| Crystal | Symmetry | Case | Functional | Result |
|---|---|---|---|---|
| InAl7As7Bi | #8 | - | HSE06 hybrid DFT | theoretical smallest direct gap 1.446 eV |
| lutetium copper oxide (LuCuO3) | #57 | - | r2SCAN meta-GGA | calculated density 8.170 g/cm3; mean NN distance 1.907 Å; a 3.674 Å; cell length b 12.10 Å; c 5.243 Å; ⟨d_NN⟩ (Lu site, 8-fold coordination) 2.335 Å |
| half-Heusler PtTiGe | - | [001], [110] shear strain component = +2.4% | HSE06 hybrid DFT | theoretical smallest direct gap 2.511 eV; reciprocal of the direction-averaged inverse hole effective mass 0.599 m0; E(ε) − E(0) 2.957 meV/atom; shearing stress 2.269 GPa |
| Zn3Hg3Se4Te2 | #156 | (0001) plane strained biaxially by +3% | SOGGA | cell volume per atom 28 Å3/atom |